First-principles data

HSE06 ΔSCF on r²SCAN+rVV10 geometries run on chlorinated rutile TiO2(110), with 2.6 terminal Cl and 2.6 bridging Cl per nm², surface Ti atom (bonded to 5 O, and to O of the adsorbate; 2.7 Å below the adsorbate-free surface's top heavy atom; one of 2 alike) beside intact adsorbed RuO4, coverage 0.87 per nm² (remark: its lab check passed, but had no case like this; the substrate's Ti line converged slowly; less sure, as electrons probably drifted into a level that the hole pulls down; less sure for a transition metal in a compound) finished: core-level Ti 2p3/2 binding-energy shift (relative to the substrate's own line) = -0.23 eV
r2SCAN run on trigonal tantalum heminitride [P-31m], S_i center, lowest-energy site, S kicks out N and occupies its site, S coordinated by 6 Ta and 1 N, host N displaced off-lattice, S referenced to H2S with H2 as by-product (remark: not checked against measurements; the lowest interstitial has a host atom off its site, which may take a high barrier to reach; in the undisturbed crystal it would dissolve less, bind to vacancies more strongly and perhaps move faster) finished: solution energy (without zero-point energy) = 2.97 eV, solution energy (with zero-point energy) = 2.92 eV